Calculated properties

Calculations on Cl at the Cu(111)/W(110) coincidence interface (lowest-energy site, 1 solute per 1.11 nm², 10:8 coincidence of surface cells, 5.3° rotation, W strained -0.3% and -2.3%) with r2SCAN meta-GGA (remark: an idealized interface, with no sites tried inside the W) yield a shortest Cl-Cu distance from the solute of 2.42 Å, a shortest Cl-W distance from the solute of 2.47 Å, a Bader charge of the Cl solute of -0.68 e and a Voronoi volume of the Cl solute of 13.2 Å³.